DFT results

formula; symmetry; system; functional; remark; result
am-InGaZnO4 with a surface OH concentration of 6.9 per nm²; -; "N atom (bonded to 2 C and Ta; one of 2 alike) of intact adsorbed Ta(NMe2)5, adsorbed at a surface density of 0.86 × 10¹⁴ per cm²"; HSE06 ΔSCF on r²SCAN+rVV10 geometries; "not checked against measurements; one small patch, and a learned potential made the glass; the surface is metastable, as it has a lower form; at best metastable, as a reacted form is lower"; shift of the N 1s binding energy relative to N bonded to 2 C and Ta in gaseous Ta(NMe2)5, mean over 5 alike atoms -0.75 eV
amorphous InGaO_x (In/Ga = 3/1); -; "O atom (bonded to 3 In and 1 Ga; 3.49 Å from the defect) at an O vacancy (charge 0; the missing O was bonded to 4 In; nearest metals In at 1.5 Å, In at 2.2 Å, In at 2.2 Å, In at 2.5 Å and In at 3.7 Å)"; DFT (r2SCAN); "not checked against measurements; a learned potential made the glass; with the core hole its sign may differ"; "initial-state contribution to the O 1s binding energy shift from the average over O atoms in the defect-free film 0.34 eV; O 1s binding energy shift in the initial-state approximation, relative to the same atom without the defect 0.12 eV"
amorphous In-Ga-Zn oxide (In:Ga:Zn = 3:2:1); -; "Ga atom (bonded to 4 O; 2.70 Å from the defect) at interstitial H (charge -1; as a hydroxyl; nearest metals Ga at 2.3 Å, Zn at 2.6 Å, In at 2.7 Å, Ga at 2.7 Å and Ga at 3.0 Å)"; DFT (r2SCAN); "not checked against measurements; a learned potential made the glass; it may ionize in a larger cell; metals trap two of the electrons, and in HSE06 such forms are almost never as stable as charge +1; without the cell's charged background, about 0.2 eV higher per unit of positive charge; with the core hole its sign may differ"; "initial-state contribution to the Ga 1s binding energy shift from the average over Ga atoms in the defect-free film 0.14 eV; Ga 1s binding energy shift in the initial-state approximation, relative to the same atom without the defect 0.29 eV"
NH2/NH-terminated β-Si3N4(0001) (6.0 and 6.0 nm⁻², respectively); -; "reaction N-Ta(NtBu)(NEt2)2* + N2H4 → N-Ta(NtBu)(NEt2)(NHNH2)* + HNEt2 (co-reactant's ligand exchange; following N-H* + Ta(NtBu)(NEt2)3 → N-Ta(NtBu)(NEt2)2* + HNEt2; the grafted Ta is bonded to one NH of the surface), lateral cell size 1.50 nm²"; RPBE//r²SCAN+rVV10; not checked against measurements; "adsorption energy E_ads of the reactant (negative = exothermic) 0.30 eV; energy of reaction ΔEr (reactants and products both separated) -0.79 eV; E(adsorbed products before desorption) − E(separated reactants) 0.95 eV"
α-AlF3(01-12) at its sixfold-coordinated site; -; reaction Al* + 3 F* + 2 NH3(g) → Al vacancy + AlF3(NH3)2(g) at a top Al atom (originally bonded to 6 F), A = 1.92 nm² per surface cell; ωB97M-V//r²SCAN+rVV10; not checked against measurements; overall reaction energy per removed atom 2.81 eV
dimerized Ge(100)-(2×1) slab with one Ge–SH and one Ge–H bond per dimer (all Ge–SH on the same side of the row); -; band of the Mo-S stretch of S bonded to Ge and Mo (one mode per cell) at the reacting site after the step S-H* + MoO2Cl2 → S-MoO2Cl* + HCl, A_cell = 1.3 nm²; r²SCAN+rVV10; the product may have lower forms; "average length of the stretching bonds 2.262 angstrom; Cartesian force constant of the bonded pair projected onto the bond axis 15.1 eV/Å²"
gas-phase ion-pair formation e⁻ + PtCpMe3 → PtCpMe2⁺ + CH3⁻ + e⁻; -; -; r²SCAN-D4//ωB97X-D3(BJ); not checked against measurements; thermodynamic energy threshold E_thr at 0 K 9.08 eV
amorphous In-Ga-Zn oxide (In:Ga:Zn = 1:2:1); -; "O atom (bonded to 2 In, 1 Ga and 1 Zn; 2.98 Å from the defect) at interstitial H (charge -1; as a hydroxyl; nearest metals In at 2.6 Å, In at 2.6 Å, Ga at 2.7 Å, Ga at 2.8 Å and Ga at 3.0 Å)"; HSE06 on r²SCAN geometries; "such values missed their lab check; a learned potential made the glass; metals trap two of the electrons, and in HSE06 such forms are almost never as stable as charge +1; includes a lasting rearrangement of the glass"; ¹⁷O C_Q -2.47 MHz
the reaction Ru(cymene)(chd)* → Ru(cymene)* + chd* on Ru(0001) precovered with 3.8 NH per nm²; -; 1.59 nm² cell, chd: 1,3-cyclohexadiene, cymene: p-cymene; harmonic transition-state theory on optB88-vdW//rev-vdW-DF2; "the same calculation in rev-vdW-DF2 missed its lab check on clean surfaces' barriers; the path may rise further; only an estimate, as no saddle converged; may be too fast, as any rise to the separated fragments isn't counted"; "log10(k1/s⁻¹), forward step, T = 200 °C -1.1; log10(k1/s⁻¹), forward step, T = 300 °C 1.3; log10(k1/s⁻¹), forward step, T = 400 °C 3.0"
RuCp2 adsorbed on fluorinated anatase TiO2(001), with 4.7 terminal F per nm²; -; molecular adsorption, coverage 0.78 nm⁻²; RPBE-D3//r²SCAN+rVV10; "not checked against measurements; the real surface's reconstruction is left out"; binding energy to the surface (negative if bound) -0.55 eV
rhombohedral LAO; R-3c; Y_Al; DD-RSH-CAM; -; emission FWHM at 300 K for electron capture in charge state +1 0.79 eV
baddeleyite (zirconium dioxide); -; Ta_Zr–N_O pair, charge +1, spin 1/2, on the O site with 3 Zr at a mean 2.09 Å, about C1 symmetry, nucleus: Zr with 6 O at 2.03 to 2.26 Å and 1 N at 2.25 Å, 2.25 Å from the atom with the most spin; PBEsol on HSE06 geometries; this charge is never the stable one; integrated spin magnetization in the atom's Voronoi volume -0.007 electrons